DFT results

crystal & space group & case & theory & remark & result \\
\hline
baddeleyite-type hafnium oxide & - & Ti substituting for Hf (Ti_Hf), N↑ − N↓ equivalent to 0 μB at q = 0 and 1 μB at q = -1 & r²SCAN + one-dimensional multiphonon theory with HSE06 coupling & from an extrapolated curve; such values missed their lab check badly, and real capture can be far faster & direct multiphonon capture cross-section at 300 K (electron capture at charge 0) 6.9e-15 cm² \\
4H-silicon carbide & P6₃mc & Cu substituting for Si (Cu_Si), at a hexagonal (h) Si lattice site, total spin moment 2 μB in the -1 charge state and 1 μB in the -2 charge state & HISS + one-dimensional multiphonon theory with HSE06 coupling & from an extrapolated curve; other routes probably dominate; such values missed their lab check badly, and real capture can be far faster & direct multiphonon capture cross-section at 300 K (electron capture at charge -1) 1.5e-24 cm²; direct multiphonon capture cross-section at 300 K (hole capture at charge -2) 1.2e-24 cm² \\
silicon & - & Sb at a substitutional site adjacent to Se at a substitutional site (Sb_Si–Se_Si), N↑ − N↓ equivalent to 0 μB at q = +1 and 1 μB at q = 0 & HSE06 + one-dimensional multiphonon theory & it has rearranged away from the named sites; from an extrapolated curve; such values missed their lab check badly, and real capture can be far faster & direct multiphonon capture cross-section at 300 K (electron capture at charge +1) 3e-14 cm²; direct multiphonon capture cross-section at 150 K (electron capture at charge +1) 4e-14 cm²; direct multiphonon capture cross-section at 450 K (electron capture at charge +1) 2.5e-14 cm²; direct multiphonon capture coefficient at 300 K (electron capture at charge +1) 6.3e-07 cm³/s; activation energy of the capture cross-section near 300 K (electron capture at charge +1) -0.01 eV \\
gallium nitride & - & vacant N site adjacent to a H interstitial defect (Va_N–Hᵢ), N↑ − N↓ equivalent to 0 μB at q = +2 and 1 μB at q = +1 & DD-r²SCAN + one-dimensional multiphonon theory with HSE06 coupling & one charge is never the lowest (negative U); one vibration describes it poorly; such values missed their lab check badly, and real capture can be far faster & direct multiphonon capture cross-section at 300 K (hole capture at charge +1) 7e-24 cm² \\
β-silicon nitride & - & O interstitial defect (Oᵢ), N↑ − N↓ equivalent to 1 μB at q = -1 and 0 μB at q = -2 & HISS + one-dimensional multiphonon theory with HSE06 coupling & one charge is never the lowest (negative U); the carrier changes its orbital on the way; one vibration describes it poorly; depends on where the coupling is taken; such values missed their lab check badly, and real capture can be far faster & direct multiphonon capture cross-section at 300 K (electron capture at charge -1) 3.1e-24 cm² \\
alpha-quartz silica & P3₂21 & N interstitial defect (Nᵢ), N↑ − N↓ equivalent to 0 μB at q = +1 and 1 μB at q = 0 & HISS + one-dimensional multiphonon theory with HSE06 coupling & depends on where the coupling is taken; such values missed their lab check badly, and real capture can be far faster & direct multiphonon capture cross-section at 300 K (hole capture at charge 0) 2.3e-17 cm² \\
monoclinic IGZO & P2/m & F interstitial defect (Fᵢ), ordered cations, spin moment of 1 μB in the 0 charge state and 0 μB in the -1 charge state & DD-r²SCAN + one-dimensional multiphonon theory with HSE06 coupling & the carrier changes its orbital on the way; one vibration describes it poorly; from an extrapolated curve; other routes probably dominate; such values missed their lab check badly, and real capture can be far faster & direct multiphonon capture cross-section at 300 K (hole capture at charge -1) 1.3e-14 cm² \\